First-principles data

At the r²SCAN ΔSCF on r²SCAN+rVV10 geometries level, an N atom (in C12H31N4W; bonded to C and W; one of 2 alike) of reacted W(NtBu)2(NMe2)2 (turned into C12H31N4W (with H from the slab, on O)) on a-Al2O3 (7.2 OH/nm²) (coverage 0.45 per nm²) (remark: not checked against measurements; one small patch, and a learned potential made the glass; the surface is metastable, as it has a lower form; other products may be lower) shows a core-level N 1s binding-energy shift (relative to N bonded to C and W in gaseous W(NtBu)2(NMe2)2) of 0.54 eV, an initial-state part of the N 1s shift (relative to N bonded to C and W in gaseous W(NtBu)2(NMe2)2) of 1.10 eV and a final-state (screening) part of the N 1s shift (relative to N bonded to C and W in gaseous W(NtBu)2(NMe2)2) of -0.56 eV.
According to rev-vdW-DF2, an ordered monolayer of the amine C4H11N (R-NH2 → RNH2*, R = butyl) on clean (111) facet of Cu2O (4.84 molecules per nm², 3 per cell) (remark: this kind of calculation missed its lab check; such changes were mostly too negative; a non-stoichiometric surface may be more stable; not every molecule is bonded to the surface; includes a rearrangement of the surface) has a coating-induced work function change Δφ from the vacuum level shift under flat-band conditions of -2.50 eV.
According to r²SCAN + Landauer transport, Mg at the Σ3 (111) symmetric tilt boundary about [1-10] in bcc Mo (substituting for Mo, 2.91 solute atoms per nm²) (remark: this method missed its lab check on pure metals' clean boundaries; the functionals differ widely on the added resistance; may not be converged) has a ΔRA relative to the clean boundary of 0.135 fΩ m², a resistance–area product (RA) of 0.921 fΩ m², an average reflection probability R of 52.7 % and a conductance per area from the Landauer formula of 0.5721 ×10¹⁵ S/m².
At the rev-vdW-DF2 level, substitutional defect H_Te in an unsupported 2H-MoTe2 sheet one monolayer thick shows a most stable charge state for EF at midgap of 0.00 e.
According to harmonic transition-state theory on rev-vdW-DF2, the reaction cyclo[CH(SiI)CHCHCHCH]* → cyclo[CH(Si)CHCHCHCH]* + I* on Si-terminated hexagonal MoSi2(10-11) (remark: this method missed its lab check on barriers; the surface itself rearranges) has a log10 of the backward rate constant in site⁻¹ s⁻¹ at 300 °C and unit coverages of 3.7.
According to RPBE on r²SCAN geometries, vacancy-assisted Pt migration in cubic tantalum carbide in Fm-3m (on C's site, paired with a vacancy of C, rich limits set by the pure elements or spontaneous vacancies, ignoring other compounds) (remark: the same calculation in r2SCAN missed its lab check; diffusion in real samples may be far faster) has an activation energy of diffusion with equilibrium vacancies, Ta-rich of 3.00 eV and an activation energy of diffusion with equilibrium vacancies, C-rich of 3.42 eV.
At the HSE06 level, a P interstitial in monoclinic ordered In0.125Al0.875N in Cm (an ordered alloy) (remark: a lower state may be missing; the host's gap may be too narrow; this method missed its lab check) shows an ε(3+/+) − Ev of 1.98 eV, an Ec − ε(3+/+) of 2.57 eV, an ε(+/0) − Ev of 2.09 eV, an Ec − ε(+/0) of 2.46 eV, an ε(0/-) − Ev of 3.14 eV and an Ec − ε(0/-) of 1.41 eV.
According to ωB97X-D3(BJ), gaseous SiF(OH)3⁺ (doublet, cation of: fluorotrihydroxysilane) has a Hirshfeld charge of the silicon atom of 0.75 e, a Hirshfeld charge of the fluorine atom of -0.13 e, a Hirshfeld charge of the least positive hydroxo (OH) ligand of 0.00 e, a highest net Hirshfeld charge of any hydroxido ligand of 0.19 e, an integrated spin density on the Si atom (Hirshfeld partitioning) of 0.01 and an integrated spin density on the F atom (Hirshfeld partitioning) of 0.00.